DFT results

[DD-RSH-CAM] InSb-I, substitutional Mg on the In site (remark: this method missed its lab check): maximum stable charge state = 0.00 e, lower limit of the stable charge states = -1 e
[HSE] α-Si3N4 (space group P31c), Pd on Si's site, on the 6c site with 4 N neighbours at a mean 1.74 Å: maximum stable charge state = 1 e, lower limit of the stable charge states = -4 e
[DD-RSH-CAM] 2H-WS₂ (space group P6₃/mmc, No. 194), substitutional Mg on the W site: maximum stable charge state = 0.00 e, lower limit of the stable charge states = -2 e
[r²SCAN+rVV10 with HSE06 band edges] 1T-HfS₂, As interstitial defect (remark: a lower state may be missing; the guest may have taken a host atom's site; a charge may not be stable; a further charge may be stable): maximum stable charge state = 3 e
[HSE] In4AsP3 (space group P-43m), interstitial Ru, an ordered alloy (remark: a lower state may be missing; a charge may not be stable; this method missed its lab check): maximum stable charge state = 2 e
[r²SCAN+rVV10 with HSE06 band edges] rhombohedral Sb₂Te₃ (space group R3̄m, No. 166), O interstitial defect (remark: a lower state may be missing; a further charge may be stable; this method missed its lab check): maximum stable charge state = 0.00 e, lower limit of the stable charge states = -2 e
[r²SCAN with HSE06 band edges] ordered Hf₀.₅Zr₀.₅O₂ (space group P2₁, No. 4), substitutional Zn on the Hf site, atomically ordered alloy (remark: a further charge may be stable): maximum stable charge state = 0.00 e, lower limit of the stable charge states = -2 e
[HSE] zincblende ZnSe (space group F4̄3m, No. 216), Li interstitial defect (remark: a lower state may be missing; this method missed its lab check): maximum stable charge state = 1 e, lower limit of the stable charge states = 0.00 e
[HSE] corundum-type Ga₂O₃, Ta interstitial defect (remark: a lower state may be missing; a further charge may be stable; this method missed its lab check): maximum stable charge state = 5 e, lower limit of the stable charge states = 0.00 e
[HSE] tetragonal ZrO₂, substitutional B on the Zr site (remark: a further charge may be stable; not checked against measurements): maximum stable charge state = 3 e, lower limit of the stable charge states = -1 e
[HSE] Si₂CN₄ (space group Aea2, No. 41), substitutional B on the Si site (remark: a further charge may be stable; not checked against measurements): maximum stable charge state = 0.00 e, lower limit of the stable charge states = -1 e
[DD-RSH-CAM] Si2ON2 (space group Cmc21), H on O's site (remark: the carriers may be the host's own; a further charge may be stable; this method missed its lab check): maximum stable charge state = 1 e, lower limit of the stable charge states = -1 e
[DD-RSH-CAM] sellaite (MgF₂), substitutional Li on the Mg site (remark: a lower state may be missing; a further charge may be stable; this method missed its lab check): maximum stable charge state = 1 e, lower limit of the stable charge states = -1 e
[r²SCAN+rVV10 with HSE06 band edges] 2H-WSe₂ (space group P6₃/mmc, No. 194), substitutional Fe on the W site (remark: a further charge may be stable; this method missed its lab check): maximum stable charge state = 1 e
[r²SCAN with HSE06 band edges] zincblende Ge₀.₅Si₀.₅, substitutional I on the Ge site: maximum stable charge state = 2 e
[HSE] 4H-SiC (space group P6₃mc, No. 186), substitutional La on the Si site, at the 2a Wyckoff position with 4 C nearest neighbours, average distance 1.88 Å (remark: a charge may not be stable; not checked against measurements): maximum stable charge state = 2 e
[r²SCAN with HSE06 band edges] cubic Y2O3 (space group Ia-3), W on Y's site, on the 8a site with 6 O neighbours at a mean 2.28 Å: maximum stable charge state = 3 e
[DD-RSH-CAM] zincblende InP (space group F4̄3m, No. 216), Ag interstitial defect (remark: a lower state may be missing; this method missed its lab check): maximum stable charge state = 1 e, lower limit of the stable charge states = 0.00 e
[DD-RSH-CAM] 2H-MoSe₂, Si interstitial defect (remark: a lower state may be missing; this method missed its lab check): maximum stable charge state = 2 e
[DD-RSH-CAM] sapphire (Al₂O₃), Si interstitial defect (remark: a lower state may be missing; this method missed its lab check): maximum stable charge state = 4 e, lower limit of the stable charge states = -4 e
[r²SCAN with HSE06 band edges] ferroelectric orthorhombic HfO₂, Ti interstitial defect (remark: a lower state may be missing): maximum stable charge state = 4 e, lower limit of the stable charge states = -2 e
[HSE] ordered Ge₀.₂₅Si₀.₇₅ (space group P4̄m2, No. 115), Mo interstitial defect, atomically ordered alloy (remark: a lower state may be missing; this method missed its lab check): maximum stable charge state = 1 e, lower limit of the stable charge states = 0.00 e
[r²SCAN with HSE06 band edges] CuAu-ordered GaAlAs2 (space group P-4m2), Fe on Ga's site, an ordered alloy (remark: this method missed its lab check): maximum stable charge state = 0.00 e, lower limit of the stable charge states = -1 e
[r²SCAN+rVV10 with HSE06 band edges] h-BN (space group P6₃/mmc, No. 194), substitutional Nb on the B site: maximum stable charge state = 2 e, lower limit of the stable charge states = -2 e